First-principles data

Crystal & Case & Method & Remark & no. of broken back bonds (whole cell) \\
\hline
rearranged form of bare β-Ga2O3(010), after replacing 0.7 O per nm² by S & 1.37 nm² surface cell & r2SCAN+rVV10 & - & 0.0 \\
Cu(110) + 2.8 I/nm² (adsorbed on the bare surface) & 0.72 nm² surface cell & r2SCAN+rVV10 & - & 0.0 \\
clean rutile TiO$_{2}$(110) surface after O → 2 Br exchange at 5.2 O sites per nm² & 1.15 nm² surface cell & r2SCAN+rVV10 & a rebuilt layer, which a real surface needn't reach; sensitive to the slab's thickness & 8 \\
fluorinated bixbyite In$_{2}$O$_{3}$(111) with 3.4 μ-F per nm², after each of 1.7 O per nm² was exchanged for 2 F & 1.78 nm² surface cell & r2SCAN+rVV10 & - & 0.0 \\
originally bare m-HfO$_{2}$($\bar{1}$11) slab with 0.8 S atoms/nm² substituted on O sites & 1.31 nm² surface cell & r2SCAN+rVV10 & - & 0.0 \\
bare TaN(100) in the cubic structure following fluorine adsorption, 15.6 × 10¹⁴ cm⁻² F added & 0.77 nm² surface cell & r2SCAN+rVV10 & a rebuilt layer, which a real surface needn't reach; r2SCAN+rVV10's magnetism here may be an artefact; the slab may be too thin; the starting surface has a lower form & 16 \\
surface obtained from clean α-MoO$_{3}$(010) by exchanging 5.4 O/nm² for 2 F apiece & 1.29 nm² surface cell & r2SCAN+rVV10 & a rebuilt layer, which a real surface needn't reach; the slab may be too thin & 2 \\
fluorine-terminated rutile SnO$_{2}$(110) (terminal F: 4.7 nm⁻², bridging F: 4.7 nm⁻²) after O → 2 F substitution at 4.7 sites/nm² & 1.29 nm² surface cell & r2SCAN+rVV10 & a rebuilt layer, which a real surface needn't reach; sensitive to the slab's thickness & 1 \\